Computed values

orthorhombic GeSe, iron incorporated on the germanium sublattice (Fe_{Ge}), substitution level 1/16 | HSE06 | computed largest energy gap near the Fermi level: 1.402 eV | computed E_LUMO − E_HOMO: 1.402 eV | net magnetic moment of the simulation cell (spin only): 4 Bohr magnetons | maximum site-projected spin moment: 3.517 Bohr magnetons [experiment: undoped GeSe (orthorhombic, Pnma): band gap 1.16 eV]
rhombohedral Ba6Ni5O15 (barium nickel oxide) (R32), neutral barium vacancy defect (Vac_{Ba}) (8-fold site), simulation box of 26 atoms | evGW0@r2SCAN | computed largest energy gap near the Fermi level: 2.154 eV | computed E_LUMO − E_HOMO: 2.154 eV